Calculated properties

Compound & System & Functional & Result \\
\hline
NH2 on an otherwise clean Ni(111) surface & adsorbed without dissociation, 1.20/nm² & vdW-DF2 & shortest N-Ni bond length between adsorbate and surface 1.97 Å \\
SiClN(CH3)2 on Ni-terminated δ-Ni2Si(100), axes b < a < c & - & rev-vdW-DF2 & minimum adsorbate–surface N–Ni distance 2.03 Å; minimum adsorbate–surface Si–Ni distance 2.19 Å; length of the C–N bond in the adsorbed state 1.48 Å; length of the N–Si bond in the adsorbed state 1.81 Å; length of the Si–Cl bond in the adsorbed state 2.11 Å \\